DFT results

## bare MgO (100) substrate, surface Mg atom (bonded to 5 O, and to S of the adsorbate; 0.1 Å above the adsorbate-free surface's top heavy atom) beside reacted H2S (split into SH (on Mg) and H (on O)), surface coverage 0.71 nm⁻²
HSE06 ΔSCF on r2SCAN+rVV10 geometries results
remark: its lab check passed, but had no case like this; its calibration, in a metal, may not carry over; other products may be lower
Mg 2p3/2 XPS binding energy referred to the vacuum level of the surface before adsorption and calibrated to a single measured peak: 53.73 eV

## low-cristobalite SiO2 (101) facet terminated by single silanols at 4.9/nm², Mg atom (in C5H5Mg; bonded to 5 C, and to 2 O of the surface) of the adsorbed product of the step O-H* + MgCp2 → O-Mg(C5H5)* + CpH, surface coverage 0.61 nm⁻²
HSE06 ΔSCF on r2SCAN+rVV10 geometries results
remark: its lab check passed, but had no case like this; its calibration, in a metal, may not carry over; the product may have lower forms
Mg 2p3/2 XPS binding energy referred to the vacuum level of the surface before adsorption and calibrated to a single measured peak: 56.56 eV

## β-Si3N4(0001) with 6.0 NH2 and 6.0 NH per nm², Mg atom (in C5H5Mg; bonded to 2 C, and to 3 N of the surface) of the adsorbed product of the step N-H* + MgCp2 → N-Mg(C5H5)* + CpH, coverage 0.67 per nm²
HSE06 ΔSCF on r2SCAN+rVV10 geometries results
remark: its lab check passed, but had no case like this; its calibration, in a metal, may not carry over; the product may have lower forms
Mg 2p3/2 XPS binding energy referred to the vacuum level of the surface before adsorption and calibrated to a single measured peak: 54.10 eV

## clean (0001) surface of ruthenium, Mg atom (bonded to 2 C, and to 4 Ru of the surface) of intact adsorbed MgCp2, surface coverage 0.99 nm⁻²
RPBE ΔSCF on r2SCAN+rVV10 geometries results
remark: its lab check passed, but had no case like this; partly dissociated, with a bond stretched by over 18%; its calibration, in a metal, may not carry over
Mg 2p3/2 XPS peak position on a Fermi-referenced binding-energy scale calibrated with one measured line: 49.73 eV

## clean (0001) surface of cobalt, Mg atom (in C5H5Mg; bonded to 5 C, and to 3 Co of the surface) of reacted MgCp2 (split into C5H5Mg (on Co) and C5H5 (on Co)), surface coverage 1.19 nm⁻²
RPBE ΔSCF on r2SCAN+rVV10 geometries results
remark: its lab check passed, but had no case like this; its calibration, in a metal, may not carry over; other products may be lower
Mg 2p3/2 XPS peak position on a Fermi-referenced binding-energy scale calibrated with one measured line: 49.86 eV

## bare NiAl (110) substrate, Mg atom (bonded to 5 C, and to 2 Ni and Al of the surface) of intact adsorbed MgCp2, surface coverage 1.08 nm⁻²
PBEsol ΔSCF on r2SCAN+rVV10 geometries results
remark: its lab check passed, but had no case like this; partly dissociated, with a bond stretched by over 18%; its calibration, in a metal, may not carry over
Mg 2p3/2 XPS peak position on a Fermi-referenced binding-energy scale calibrated with one measured line: 50.26 eV

## bare Cu(111), Mg atom (in C5H5Mg; bonded to 5 C, and to 3 Cu of the surface) of reacted MgCp2 (split into C5H5Mg (on Cu) and C5H5 (on Cu)), coverage 1.14 per nm²
PBEsol ΔSCF on r2SCAN+rVV10 geometries results
remark: its lab check passed, but had no case like this; its calibration, in a metal, may not carry over; other products may be lower
Mg 2p3/2 XPS peak position on a Fermi-referenced binding-energy scale calibrated with one measured line: 49.83 eV

## pristine α-Al2O3(0001), Mg atom (bonded to 3 C, and to 3 O of the surface) of intact adsorbed MgCp2, surface coverage 0.73 nm⁻²
HSE06 ΔSCF on r2SCAN+rVV10 geometries results
remark: its lab check passed, but had no case like this; partly dissociated, with a bond stretched by over 18%; its calibration, in a metal, may not carry over
Mg 2p3/2 XPS binding energy referred to the vacuum level of the surface before adsorption and calibrated to a single measured peak: 55.52 eV

## O-covered Mo(110) (0.50 ML, threefold sites, 2×1), Mg atom (bonded to 6 C, and to 2 O of the surface) of intact adsorbed MgCp2, surface coverage 0.89 nm⁻²
RPBE ΔSCF on r2SCAN+rVV10 geometries results
remark: its lab check passed, but had no case like this; partly dissociated, with a bond stretched by over 18%; its calibration, in a metal, may not carry over
Mg 2p3/2 XPS peak position on a Fermi-referenced binding-energy scale calibrated with one measured line: 50.68 eV